Simulation summary

Fe-for-Ti substitution complexed with V_O at a tetragonal BaTiO3 180° DW (wall plane (100)), in-plane lattice (a, b) clamped to SrTiO3, charge +1, defect coordinates (0.5, 0.5, 0.5) and (0.5, 0, 0.5) referred to the non-polar parent unit cell, 1 defect / 65 Å² of wall by LDA on r2SCAN+rVV10 geometries (remark: not checked against measurements; uncorrected for its images' field, which can attract the wall) -> binding energy of the defect to the domain wall, positive for attraction 0.005 eV, abs(ΔE) between the two domains 0.000 eV
Gd in place of Hf at the head-to-tail 90° domain wall on (011) in polar orthorhombic (Pca21) Hf0.5Zr0.5O2, a twin that exchanges b and c, by the operation (a,c,b), cations ordered in planes that alternate along a, charge -1, defect at (0, 0, 0) of the non-polar parent's cell, one defect per 75 Å² of wall by r2SCAN on r2SCAN+rVV10 geometries (remark: not checked against measurements; the periodic cell distorts the wall's potential step; the wall slides freely from some places; a deeper place may be missing; uncorrected for its images' field, which can attract the wall) -> binding energy of the defect to the domain wall, positive for attraction 0.068 eV
Si_Hf–V_O complex at the 180° (100) domain wall in orthorhombic Pca2_1 HfO2, tetragonal pattern reversed, polar layers in register, charge 0, defect at (0, 0, 0) and (0.25, -0.25, 0.25) in the non-polar parent cell, 3-fold O site, one defect per 51 Å² of wall by PBEsol on r2SCAN+rVV10 geometries (remark: not checked against measurements; the defect partly reverses its neighbours; the wall is held partway through a step, so it depends on the defects' spacing) -> binding energy of the defect to the domain wall, positive for attraction 0.736 eV
La-for-Al substitution at the (10-10) 180° domain wall of wurtzite-structure AlN, IDB* boundary (zigzag), defect carrying charge 0, sheet density of one defect per 185 Å² by HSE06 on r2SCAN+rVV10 geometries (remark: not checked against measurements; a deeper place may be missing) -> binding energy of the defect to the domain wall, positive for attraction 0.064 eV